## Si2H6 on the bare InP(110) surface, coverage 0.68 per nm², intact
r2SCAN+rVV10 results
shortest bond length between an H atom of the adsorbate and an In atom of the surface: 2.34 Å
largest change in silicon-hydrogen bond length on adsorption: 0.017 Å
largest Si-Si bond length change, adsorbed minus free molecule: 0.011 Å